DFT results

Crystal  Case  Method  Remark  ΔE relative to wurtzite [meV per formula unit]
zincblende Al0.75Sc0.25N with 2.08% of the anion sites occupied by P  0 GPa, Al36Sc12PN47 quasirandom supercell, single configuration  r²SCAN  not checked against measurements  98.6
Mg-substituted ZnS in the zinc blende structure, with a Mg cation site fraction of 50%  0 GPa, Zn24Mg24S48 quasirandom supercell, single configuration  PBEsol  not checked against measurements  5.2
B3-type Al0.75Sc0.25N with cation-site occupancies of 4.17% Zn and 4.17% Zr  0 GPa, Al32Sc12Zr2Zn2N48 quasirandom supercell, single configuration  PBEsol  not checked against measurements  101.2
ZB ZnO containing scandium dopants on 12.5% of cation sites and compensating cation vacancies at a site fraction of 6.25%  0 GPa, Zn39Sc6O48 quasirandom supercell, single configuration  r²SCAN+rVV10  not checked against measurements  30.4
layered hexagonal (held flat) AlN with Mg on 25% of the cation sites and Hf on 25% of the cation sites, with the dopants filling adjacent basal planes in turn  Al24Mg12Hf12N48 periodic cell, no epitaxial constraint, relaxed lattice  r²SCAN+rVV10  not checked against measurements  11.3
B1-phase AlN with In occupying 4.17% and Y occupying 4.17% of cation sites  0 GPa, Al44In2Y2N48 quasirandom supercell, single configuration  LDA  the same calculation in r2SCAN+rVV10 missed its lab check  263.0
rs-ZnO with 16.7 cation% Ca  0 GPa, Zn40Ca8O48 quasirandom supercell, single configuration  r²SCAN+rVV10  this method missed its lab check  79.8
zb-Al0.75Sc0.25N supercell whose cation sublattice is 4.17% calcium and whose anion sublattice is 4.17% oxygen  0 GPa, Al34Sc12Ca2N46O2 quasirandom supercell, single configuration  r²SCAN  not checked against measurements  115.8
B1-phase GaN with Sr occupying 4.17% and Ge occupying 4.17% of cation sites  0 GPa, Ga44Sr2Ge2N48 quasirandom supercell, single configuration  LDA  the same calculation in r2SCAN+rVV10 missed its lab check  811.6
layered hexagonal Al0.75Sc0.25N alloyed with Ca and Zr (8.33% and 8.33% of the cation sublattice, respectively), flat layers imposed  0 GPa, Al28Sc12Zr4Ca4N48 quasirandom supercell, single configuration  HSE06 on r²SCAN+rVV10 geometries  not checked against measurements  78.2
B3-type GaN with cation-site occupancies of 8.33% Li and 8.33% P  0 GPa, Ga40Li4P4N48 quasirandom supercell, single configuration  r²SCAN  not checked against measurements  -60.3
layered hexagonal GaN alloyed with Li and Zr (8.33% and 16.7% of the cation sublattice, respectively), flat layers imposed  0 GPa, Ga36Zr8Li4N48 quasirandom supercell, single configuration  PBEsol  not checked against measurements  240.5
layered hexagonal phase of Zn0.67Mg0.33O with tin on 4.17% of the cation sites and a compensating cation-vacancy concentration of 4.17% of those sites, constrained to stay flat  0 GPa, Zn28Mg16Sn2O48 quasirandom supercell, single configuration  r²SCAN+rVV10  not checked against measurements  8.3
B3-type AlN with cation-site occupancies of 4.17% Be and 4.17% Ti  0 GPa, Al44Be2Ti2N48 quasirandom supercell, single configuration  r²SCAN+rVV10  not checked against measurements  57.6